DFT results

gallium nitride, Sr-on-Ga substitution, q = +1, S = 1, approx. Cs point group by PBEsol on HSE06 geometries -> N↑ − N↓ summed over all Ga atoms 0.00 electrons, N↑ − N↓ summed over all N atoms 1.92 electrons, N↑ − N↓ summed over all Sr atoms 0.08 electrons
amorphous In-Ga-Zn-O (In:Ga:Zn = 3:2:1), In atom (neighbours O at 2.06, 2.13, 2.25 and 2.54 Å; H at 1.71 Å; nearest metal Zn at 3.05 Å; 1.71 Å from the defect) at an O vacancy with one H 2.8 Å away (charge -1; as H on metal; the missing O was bonded to 4 In; the metals nearest to the vacant site are In at 1.7 Å, In at 2.0 Å, In at 2.2 Å, In at 2.4 Å and Ga at 3.4 Å) by r2SCAN ΔSCF (remark: not checked against measurements; a learned potential made the glass; it may ionize in a larger cell; metals trap two of the electrons, and in HSE06 such forms are almost never as stable as charge +1; without the cell's charged background, about 0.2 eV higher per unit of positive charge) -> In 3d XPS binding energy shift vs. the mean over In atoms in the defect-free film -0.16 eV